DFT results

formula	case	functional	remark	result
low-density non-crystalline InGaZnO4 (mass density 5.24 g/cm³)	In atom (bonded to 5 O; 3.80 Å from the defect) at an O vacancy (charge +2; the missing O was bonded to 2 In and 2 Zn; nearest metals In at 2.4 Å, Zn at 2.4 Å, Zn at 2.5 Å, In at 2.7 Å and Ga at 3.4 Å)	LAK on r2SCAN geometries	such values missed their lab check, which had only other elements; a learned potential made the glass	C_Q(¹¹⁵In) 112 MHz
In-Ga-Zn oxide (amorphous, 3:1:2 metal atomic ratio)	In atom (bonded to 5 O at 2.08 to 2.19 Å), sample 1, generated by quenching, no defect introduced	DFT (r2SCAN)	such values missed their lab check, which had only other elements; a learned potential made the glass	C_Q(¹¹⁵In) 276 MHz; quadrupolar asymmetry parameter ηQ 0.30
amorphous indium zinc oxide with an atomic In:Zn ratio of 1:1	In atom (bonded to 6 O; 3.76 Å from the defect) at an O vacancy holding two H (charge 0; as two H on metals; the missing O was bonded to 2 In and 1 Zn; nearest metals Zn at 1.9 Å, In at 2.0 Å, In at 2.1 Å, In at 3.1 Å and In at 3.4 Å)	DFT (r2SCAN)	such values missed their lab check, which had only other elements; a learned potential made the glass; includes a lasting rearrangement of the glass	C_Q(¹¹⁵In) 151 MHz; quadrupolar asymmetry parameter ηQ 0.44
In-Ga-Zn oxide (amorphous, 2:1:3 metal atomic ratio)	In atom (neighbours O at 2.14, 2.19, 2.21 and 2.27 Å; H at 1.84 Å; nearest metal Ga at 3.13 Å; 1.84 Å from the defect) at an O vacancy holding one H (charge +1; as H on metal; the missing O was bonded to 2 In, 1 Ga and 1 Zn; nearest metals In at 2.1 Å, In at 2.3 Å, Ga at 2.3 Å, Zn at 3.0 Å and Zn at 3.4 Å)	LAK on r2SCAN geometries	such values missed their lab check, which had only other elements; a learned potential made the glass	C_Q(¹¹⁵In) 255 MHz; quadrupolar asymmetry parameter ηQ 0.44